Calculated properties

formula	symmetry	case	theory	remark	formation enthalpy [eV]
Cd₆S₅Se	No. 156	neutral Li at an interstitial site (Liᵢ), 36-atom cell, chemical potentials of the pure elements	WC	doubtful: it includes the strain energy of another functional's geometry	0.0
Ti₄HgPbC₂	No. 187	neutral Hg on the Pb site (HgPb), 32-atom cell, chemical potentials of the pure elements	MACE-MPA-0 (machine-learned potential)	-	-0.3